Simulation summary

- ordered Mo0.5W0.5Te2, sheet, -1.5% in-plane biaxial strain: PET-MAD-S 1.6 (machine-learned potential) strain energy per atom 4.764 meV/atom, mean in-plane 2D stress (positive = tensile) -1.375 N/m
- ordered Cs0.6Rb0.4Br0.4I0.6 in #139, +0.8% strain applied along the [001] axis: PET-OMAD-S (machine-learned potential) strain energy per atom 0.246 meV/atom, σ_uniaxial (tensile > 0) 0.190 GPa
- RuNb in #123, -1.2% strain applied along the [110] axis: GGA-PBEsol (remark: doubtful) strain energy per atom 1.248 meV/atom
- Sc2Ge2Te5 in #164, [1-100]–[0001] shear strain: +6.75%: rev-vdW-DF2 strain energy per atom 4.672 meV/atom, σ_shear 0.434 GPa
- ordered CdSe0.25Te0.75 in #156, (0001)-plane biaxial strain: -2%: PET-OMAD-S (machine-learned potential) strain energy per atom 6.045 meV/atom, avg. in-plane stress (+ = tension) -1.508 GPa
- hexagonal gallium phosphide, (10-10) plane strained biaxially by +2%, remaining dimensions unchanged: GFN1-xTB (tight binding) strain energy per atom 8.943 meV/atom, avg. in-plane stress (+ = tension) 3.037 GPa
- orthorhombic yttrium chromite, (001)-plane biaxial strain: -0.5%: MACE-MPA-0 (machine-learned potential) (remark: not the ground state) strain energy per atom 0.573 meV/atom, avg. in-plane stress (+ = tension) -1.615 GPa
- Hg6S2SeTe3 in #8, (001)-plane biaxial strain: +1%: Stillinger-Weber (force field) strain energy per atom 1.212 meV/atom, avg. in-plane stress (+ = tension) 0.654 GPa